Simulation summary

With r2SCAN+rVV10, we obtain for MoCl5 adsorbed on Mo (110), bare (1.12 nm² cell) (remark: a lower, reacted state exists) a d_min(Mo_mol–Mo_surf) of 2.58 angstrom, a d_min(Cl_molecule–Mo_surface) of 2.41 angstrom, a max. Δd/d0 of the molecule's Mo-Cl bonds on adsorption of 16 % and an adsorbate net charge from Bader analysis of -1.80 e.